| crystal | space group | case | method | computed maximum bandgap in the neighbourhood of the Fermi energy [eV] | computed energy gap between occupied and unoccupied states [eV] |
|---|---|---|---|---|---|
| N₈Si₅Sn | Pm | Ge-for-Si substitution (site 5 of 5), 1 in every 10 substituted | r2SCANh | 4.244 | 4.244 |